LDA gives Zn-Ti co-doped wurtzite AlN with 16.7% Zn and 16.7% Ti on the cation sites ((0001)-oriented film at 0% biaxial strain, single Al32Zn8Ti8N48 special quasirandom structure, monodomain) (remark: the same calculation in r2SCAN+rVV10 missed its lab check) an effective d33 of a film clamped by its substrate, along the film normal of 6.36 pm/V.
LDA gives B-substituted wurtzite Al0.75Sc0.25N (8.33% cation-site substitution) ((0001)-oriented film at +3% biaxial strain, single Al32Sc12B4N48 special quasirandom structure, monodomain) (remark: the same calculation in r2SCAN+rVV10 missed its lab check) an effective d33 of a film clamped by its substrate, along the film normal of 23.87 pm/V.
LDA gives polar Pca2₁ Hf0.5Zr0.5O2 containing La on 12.5% of cation sites together with compensating O-site vacancies on 3.12% of O sites ((001)-oriented film, ε = +2% (biaxial), one Hf14Zr14La4O62 special quasirandom structure, monodomain, x1 along the long cell axis, x3 along P referenced to fluorite) (remark: not checked against measurements; the polar phase is strongly distorted) an effective d33 of a film clamped by its substrate, along the film normal of -3.94 pm/V.
PBEsol gives polar Pca2₁ HfO2 containing Y on 6.25% of cation sites together with compensating O-site vacancies on 1.56% of O sites ((111)-oriented film, ε = -3% (biaxial), one Hf30Y2O63 special quasirandom structure, monodomain, x1 along the long cell axis, x3 along P referenced to fluorite) (remark: not checked against measurements) an effective d33 of a film clamped by its substrate, along the film normal of -3.78 pm/V.